Computed values

bare Si(100) slab with p(2×2) dimer buckling, surface Si atom (bonded to 3 Si, and to Zr of the adsorbate; 0.1 Å below the adsorbate-free surface's top heavy atom; one of 2 alike) beside intact adsorbed Zr(NEtMe)4, areal coverage of 0.42 per square nanometer / r2SCAN ΔSCF on r2SCAN+rVV10 geometries (remark: its lab check passed, but had no case like this; partly dissociated, with a bond stretched by over 18%) / Si 2p3/2 core ionization energy (relative to the vacuum level of the surface with no adsorbate, calibrated using one experimental peak) 103.43 eV / binding energy offset of the silicon 2p3/2 photoemission peak from the substrate's own peak -0.81 eV / initial-state part of BE(Si 2p3/2) − BE(substrate Si 2p3/2) -0.80 eV / Si 2p3/2 XPS shift due to final-state effects, measured from the substrate's own peak -0.01 eV
amorphous HfO2 with 6.7 F per nm², Si atom (bonded to 3 H and N; one of 3 alike) of intact adsorbed trisilylamine, coverage 0.84 per nm² / HSE06 ΔSCF on r2SCAN+rVV10 geometries (remark: its lab check passed, but had no case like this; one small patch, and a learned potential made the glass; the surface is metastable, as it has a lower form) / Si 2p3/2 core ionization energy (relative to the vacuum level of the surface with no adsorbate, calibrated using one experimental peak) 107.48 eV
rutile SnO2(110) hydroxylated to 4.7 terminal OH and 4.7 bridging OH per nm², Si atom (in Cl5Si2; bonded to 2 Cl and Si, and to O of the surface) of the adsorbed product of the step O-H* + Si2Cl6 → O-Si(SiCl3)Cl2* + HCl (SiCl3 = trichlorosilyl), areal coverage of 0.78 per square nanometer / PBEsol ΔSCF on r2SCAN+rVV10 geometries (remark: its lab check passed, but had no case like this; the product may have lower forms) / Si 2p3/2 core ionization energy (relative to the vacuum level of the surface with no adsorbate, calibrated using one experimental peak) 107.22 eV
pristine tungsten (110) substrate, Si atom (bonded to N and H, and to 3 W of the surface) of intact adsorbed SiH3(NiPr2), areal coverage of 0.88 per square nanometer / r2SCAN ΔSCF on r2SCAN+rVV10 geometries (remark: its lab check passed, but had no case like this; partly dissociated, with a bond stretched by over 18%; at best metastable, as a reacted form is lower) / Si 2p3/2 BE (vs. EF, one-point calibration to experiment) 100.36 eV
clean 4H-SiC (11-20), surface Si atom (bonded to H and 3 C; level with the adsorbate-free surface's top heavy atom) beside reacted SiH4 (split into SiH3 (on C) and H (on Si)), areal coverage of 0.93 per square nanometer / HSE06 ΔSCF on r2SCAN+rVV10 geometries (remark: its lab check passed, but had no case like this; other products may be lower) / Si 2p3/2 core ionization energy (relative to the vacuum level of the surface with no adsorbate, calibrated using one experimental peak) 105.39 eV / binding energy offset of the silicon 2p3/2 photoemission peak from the substrate's own peak -0.17 eV
amorphous SiO2 with a surface OH density of 4.1 nm⁻², surface Si atom (bonded to 3 O, and to O of the adsorbate; 1.7 Å below the adsorbate-free surface's top heavy atom) beside intact adsorbed OH, areal coverage of 0.69 per square nanometer / r2SCAN ΔSCF on r2SCAN+rVV10 geometries (remark: its lab check passed, but had no case like this; one small patch, and a learned potential made the glass; the surface is metastable, as it has a lower form; a bond of the surface opens) / Si 2p3/2 core ionization energy (relative to the vacuum level of the surface with no adsorbate, calibrated using one experimental peak) 108.28 eV / binding energy offset of the silicon 2p3/2 photoemission peak from the substrate's own peak -0.58 eV / initial-state part of BE(Si 2p3/2) − BE(substrate Si 2p3/2) -0.92 eV / Si 2p3/2 XPS shift due to final-state effects, measured from the substrate's own peak 0.34 eV
hydroxylated wurtzite ZnO(0001), with 5.6 bridging OH per nm², Si atom (bonded to 3 H and N) of intact adsorbed trisilylamine, coverage 0.92 per nm² / PBEsol ΔSCF on r2SCAN+rVV10 geometries (remark: its lab check passed, but had no case like this; the slab has an unscreened polarization field; the slab's own field lowers the top's lines by roughly 0.2 eV against the substrate's; at best metastable, as a reacted form is lower; a bond of the surface opens) / Si 2p3/2 core ionization energy (relative to the vacuum level of the surface with no adsorbate, calibrated using one experimental peak) 104.11 eV
pristine ruthenium (0001) substrate, Si atom (bonded to 4 Br) of intact adsorbed SiBr4, areal coverage of 0.99 per square nanometer / PBEsol ΔSCF on r2SCAN+rVV10 geometries (remark: its lab check passed, but had no case like this; at best metastable, as a reacted form is lower) / Si 2p3/2 BE (vs. EF, one-point calibration to experiment) 101.64 eV
F- and NH-terminated amorphous Si3N4 (4.3 and 4.3 per nm², respectively), surface Si atom (bonded to 3 N, and to F of the adsorbate; 2.1 Å below the adsorbate-free surface's top heavy atom) beside reacted WF6 (split into F5W (on N) and F (on Si)), areal coverage of 0.86 per square nanometer / HSE06 ΔSCF on r2SCAN+rVV10 geometries (remark: its lab check passed, but had no case like this; one small patch, and a learned potential made the glass; the surface is metastable, as it has a lower form; other products may be lower) / Si 2p3/2 core ionization energy (relative to the vacuum level of the surface with no adsorbate, calibrated using one experimental peak) 107.31 eV / binding energy offset of the silicon 2p3/2 photoemission peak from the substrate's own peak 0.22 eV
distorted cubic TaN(100) without adsorbates, Si atom (bonded to 2 H and 2 N, and to N of the surface) of intact adsorbed SiH2(NHtBu)2, areal coverage of 0.65 per square nanometer / r2SCAN ΔSCF on r2SCAN+rVV10 geometries (remark: its lab check passed, but had no case like this; the thin slab distorts; the surface is metastable, as it has a lower form; the slab is probably too thin, so it may be 0.4 eV off) / Si 2p3/2 BE (vs. EF, one-point calibration to experiment) 102.42 eV
pristine Si0.5Ge0.5(100) with buckled dimers in a p(2×2) arrangement, surface Si atom (bonded to Si and 2 Ge, and to N of the adsorbate; 0.4 Å below the adsorbate-free surface's top heavy atom) beside reacted trisilylamine (split into SiH3 (on Ge) and H6NSi2 (on Si)), areal coverage of 0.82 per square nanometer / HSE06 ΔSCF on r2SCAN+rVV10 geometries (remark: its lab check passed, but had no case like this; one random arrangement of the alloy; other products may be lower) / Si 2p3/2 core ionization energy (relative to the vacuum level of the surface with no adsorbate, calibrated using one experimental peak) 104.84 eV / binding energy offset of the silicon 2p3/2 photoemission peak from the substrate's own peak 0.62 eV
pristine GaAs(110), Si atom (in H2ISi; bonded to 2 H and I, and to As of the surface) of reacted SiH2I2 (split into H2ISi (on As) and I (on Ga)), areal coverage of 0.74 per square nanometer / HSE06 ΔSCF on r2SCAN+rVV10 geometries (remark: its lab check passed, but had no case like this; other products may be lower) / Si 2p3/2 core ionization energy (relative to the vacuum level of the surface with no adsorbate, calibrated using one experimental peak) 106.22 eV